Calculated properties

When Rb2Zn(N3)4 (space group Pca21) is calculated with r²SCAN, the mean Bader charge on rubidium atoms is 0.89 e, the mean Bader charge on zinc atoms is 1.29 e and the mean Bader charge on nitrogen atoms is -0.26 e.
We ran r2SCAN+rVV10 on C14H10ClN3O3S (space group P-1) and found that its mean Bader charge on carbon atoms is 0.21 e, its mean Bader charge on hydrogen atoms is 0.18 e, its mean Bader charge on oxygen atoms is -0.73 e, its mean Bader charge on nitrogen atoms is -0.76 e, its mean Bader charge on sulfur atoms is 0.01 e and its mean Bader charge on chlorine atoms is -0.23 e.
When BiAs3 (space group R-3m) is calculated with r2SCAN+rVV10, the mean Bader charge on bismuth atoms is 0.57 e and the mean Bader charge on arsenic atoms is -0.19 e.
We ran r²SCAN on ScTi2B6 (space group P6/mmm) and found that its mean Bader charge on scandium atoms is 1.56 e, its mean Bader charge on titanium atoms is 1.54 e and its mean Bader charge on boron atoms is -0.77 e.
We ran r²SCAN on KLi2AsS4 (space group I-42m) and found that its mean Bader charge on potassium atoms is 0.82 e, its mean Bader charge on lithium atoms is 0.90 e, its mean Bader charge on arsenic atoms is 1.23 e and its mean Bader charge on sulfur atoms is -0.96 e.
When Sc2MgAl9 (space group P4/mmm) is calculated with r²SCAN, the mean Bader charge on scandium atoms is 1.27 e, the mean Bader charge on magnesium atoms is 1.58 e and the mean Bader charge on aluminum atoms is -0.46 e.
We ran r²SCAN on Cs2Tl2PtO6 (space group C2/m) and found that its mean Bader charge on cesium atoms is 0.85 e, its mean Bader charge on thallium atoms is 1.44 e, its mean Bader charge on platinum atoms is 1.63 e and its mean Bader charge on oxygen atoms is -1.04 e.
When Ta3AlN (space group Cmcm) is calculated with r²SCAN, the mean Bader charge on tantalum atoms is 0.65 e, the mean Bader charge on aluminum atoms is -0.11 e and the mean Bader charge on nitrogen atoms is -1.85 e.
We ran r²SCAN on Y2PtSi (space group P21/m) and found that its mean Bader charge on yttrium atoms is 1.72 e, its mean Bader charge on platinum atoms is -2.06 e and its mean Bader charge on silicon atoms is -1.37 e.
When strontium trisulfide (SrS3) (space group Aea2) is calculated with r2SCAN+rVV10, the mean Bader charge on strontium atoms is 1.56 e and the mean Bader charge on sulfur atoms is -0.52 e.
When C2H3N3O4SZn (space group P-1) is calculated with r2SCAN+rVV10, the mean Bader charge on zinc atoms is 1.40 e, the mean Bader charge on carbon atoms is 1.12 e, the mean Bader charge on oxygen atoms is -1.41 e, the mean Bader charge on nitrogen atoms is -1.01 e, the mean Bader charge on hydrogen atoms is 0.32 e and the mean Bader charge on sulfur atoms is 4.07 e.
We ran r2SCAN+rVV10 on C3H7NO2 (space group Pna21) and found that its mean Bader charge on carbon atoms is 0.68 e, its mean Bader charge on hydrogen atoms is 0.25 e, its mean Bader charge on oxygen atoms is -1.28 e and its mean Bader charge on nitrogen atoms is -1.19 e.
When K3TmY2S6 (space group C2/m) is calculated with r2SCAN+rVV10, the mean Bader charge on potassium atoms is 0.80 e, the mean Bader charge on thulium atoms is 1.99 e, the mean Bader charge on yttrium atoms is 2.04 e and the mean Bader charge on sulfur atoms is -1.41 e.
We ran r²SCAN on Zr3TiPd2 (space group P4mm) and found that its mean Bader charge on zirconium atoms is 0.81 e, its mean Bader charge on titanium atoms is 0.88 e and its mean Bader charge on palladium atoms is -1.52 e.
When Mg3Cu13 (space group P4mm) is calculated with r²SCAN, the mean Bader charge on magnesium atoms is 1.58 e and the mean Bader charge on copper atoms is -0.37 e.
We ran r²SCAN on CaIr2Ge4 (space group Pnma) and found that its mean Bader charge on calcium atoms is 1.36 e, its mean Bader charge on iridium atoms is -1.16 e and its mean Bader charge on germanium atoms is 0.24 e.